{"formula": "pyridine adsorbed on amorphous HfO2 with 6.7 OH per nm²", "case": "coverage 0.84 per nm², intact", "xc": "r2SCAN+rVV10", "remark": "one small patch, and a learned potential made the glass", "shortest interfacial N-Hf bond, adsorbate N to substrate Hf [Å]": 2.52}
{"formula": "RuAl", "sg": "Pm-3m", "case": "phosphorus interstitial, in equilibrium with P2 at 1 bar, compound phases excluded", "xc": "PBEsol on rescaled r2SCAN geometries", "remark": "not checked against measurements", "log10 of the phosphorus solubility (atoms per host atom) at 100 °C": -27.6, "log10 of the phosphorus solubility (atoms per host atom) at 400 °C": -17.5, "log10 of the phosphorus solubility (atoms per host atom) at 800 °C": -12.8}
{"formula": "the asymmetric 44.4° grain boundary (1 -11 5)/(-1 -1 1) (Σ21) in fcc Ir", "xc": "RPBE", "remark": "not checked against measurements", "grain boundary energy [J m-2]": 1.61}
{"formula": "a shorted capacitor of polar (Pca21) Hf0.5Zr0.5O2 (111) between W-ended WN(0001) electrodes", "case": "6 cation planes thick, ordered alloy, NiAs-type WN strained to fit the film, abrupt single-domain model, polarization counted from cubic fluorite, at the interface that the polarization points away from", "xc": "r2SCAN+rVV10", "remark": "not checked against measurements", "number of contacts from film Zr to electrode W, normalized by interface area [per nm²]": 17.7, "shortest Zr(film)–W(electrode) distance [Å]": 3.00, "average Zr–W contact length (Zr in the film, W in the electrode) [Å]": 3.43}
{"formula": "a-SiO₂ (4.1 OH/nm²) after the reaction O-H* + Mo(NtBu)2(NMe2)2 → O-Mo(NtBu)2(NMe2)* + HNMe2", "case": "reaction Mo(NtBu)2(NMe2)* + H2 → MoH(NtBu)2* + HNMe2, slab cell with a surface area of 1.45 nm²", "xc": "ωB97M-V//r2SCAN+rVV10", "remark": "not checked against measurements; one patch of a glass that a learned potential made; the slab has a lower form", "ΔE‡ (from the adsorbed state) [eV]": 1.34, "transition-state energy relative to the separated reactants [eV]": 1.26, "energy of the adsorbed products relative to the separated reactants [eV]": -0.44, "energy of the separated products relative to the separated reactants [eV]": 0.62, "by-product desorption energy [eV]": 1.06}
{"formula": "low-k organosilicate glass (SiCOH) with a 1:1 CH3:Si ratio (Si₂₂C₂₂O₃₃H₆₆ supercell)", "case": "reaction Si-O + HBr → Si-Br + H-O of one molecule with one Si-O bond, initial state with the molecule beside one typical 1.63 Å bond, which joins the target Si (neighbors: 3 O, 1 C) to the leaving O (neighbors: 2 Si, bond angle 148°)", "xc": "r2SCAN+rVV10", "remark": "the glass is a bond-switching model", "distance of the departing oxygen atom from the attacked silicon atom [Å]": 1.63, "distance between the attacked Si and the Br of the molecule [Å]": 3.96, "d(Br_molecule–H_transferred) [Å]": 1.45, "distance between the leaving-group oxygen and the transferring hydrogen [Å]": 6.43}
{"formula": "Rh(CH₂CHCHCH₂)* → Rh(CH₂CHCHCH)* + H* on Rh(111)", "xc": "optB88-vdW//rev-vdW-DF2", "remark": "this method puts whole depositions too far uphill", "energy change of the surface reaction, each species adsorbed on its own [eV]": -0.10}
{"formula": "the Σ75 (7-51)[11-2] symmetric tilt grain boundary in rock-salt TaC", "xc": "r²SCAN", "remark": "not checked against measurements", "bulk work of separation W_sep for the same planes as the GB [J m-2]": 6.43}